Simulation summary

| formula | space group | case | theory | remark | surface energy [J/m2] |
|---|---|---|---|---|---|
| InGa2As3 | I-4m2 | (100) surface, 4.2 Å film | DFT (PBE) | - | 0.41 |
| Nb2TaN3 | P-6m2, #187 | (11-20) slab, thickness t = 7.3 Å | DFT (r2SCAN) | - | 3.26 |
| BiLuLi2S4 | C2/m, #12 | (010) slab, thickness t = 3.8 Å | PET-MAD-S 1.6 (machine-learned potential) | - | 0.50 |
| In3GaN4 | Cm | (010) surface, 5.2 Å film | MACE-MPA-0 (machine-learned potential) | - | 1.34 |
| NiPtCo2Fe2 | Amm2, #38 | (010) slab, thickness t = 7.3 Å | DFT (PBEsol) | - | 2.67 |
| GaNO4 | I-4, #82 | (100) slab, thickness t = 9.1 Å | DFT (r2SCAN) | doubtful: it includes the strain energy of another functional's geometry | -0.46 |
| Al6As5P | P31m, #157 | (10-10) slab, thickness t = 6.0 Å | DFT (PBE) | - | 0.70 |
| GaIn2Sb3 | I-4m2, #119 | (100) slab, thickness t = 4.6 Å | DFT (PBE) | - | 0.31 |
| Bi3Sr | Pm-3m, #221 | (111) slab, thickness t = 14.4 Å | DFT (PBEsol) | - | 0.46 |
| Zr2HfCN2 | Immm, #71 | (010) slab, thickness t = 4.6 Å | WC | doubtful: it includes the strain energy of another functional's geometry | 1.93 |
| Hf3C2N | I4/mmm | (110) surface, 4.6 Å film | DFT (r2SCAN) | doubtful: it includes the strain energy of another functional's geometry | 1.93 |
| AlGa2N3 | P3m1, #156 | (11-20) slab, thickness t = 9.5 Å | r2SCAN+rVV10 | doubtful: it includes the strain energy of another functional's geometry | 2.33 |